{"formula": "monoclinic Pd3PtPb4", "sg": "Pm, no. 6", "case": "at the lattice parameters of Pd3PtSn4", "xc": "GAM", "average DOS within approximately ±0.2 eV of the Fermi level [states/eV per atom]": 0.302}
{"formula": "1T-SiTe2", "case": "+2% [11-20] uniaxial strain", "xc": "r2SCAN+D3(BJ)", "average DOS within approximately ±0.2 eV of the Fermi level [states/eV per atom]": 0.384, "average vF [10⁵ m/s]": 5.044, "energy difference ΔE with respect to the unstrained lattice [meV per atom]": 1.312, "longitudinal stress in uniaxial tension (+) or compression (−) [GPa]": 0.856}
{"formula": "HfRu3B", "sg": "Pm-3m", "xc": "MS2", "average DOS within approximately ±0.2 eV of the Fermi level [states/eV per atom]": 0.364}
{"formula": "face-centered cubic Ir", "case": "+1.6% [110] uniaxial strain", "xc": "HSE06", "average DOS within approximately ±0.2 eV of the Fermi level [states/eV per atom]": 0.729, "average vF [10⁵ m/s]": 9.433}